DFT results

Formula, System, Functional, Remark, "E(+2/+1) − EV, with EV of amorphous Y2O3 [eV]"
an O vacancy near the interface of amorphous Y2O3 on amorphous SiO2, "2.7 Å into the amorphous Y2O3 from interface 1, at a site bonded to 4 Y", HISS, one site in one model; a metastable level in HSE06; the glass itself may hold the carrier; the defect moves or rebonds away from this site; a nearby site is lower; a lower state of another sort isn't counted; a lower structure may be missing; the same calculation in HSE06 missed its lab check, 4.93